DFT results

formula; space group; case; functional; electron band mass [m_0]
rhombohedral LaGaO3; R-3c; +1.8% shear strain between [0001] and [1-100]; DFT (PBEsol); 0.48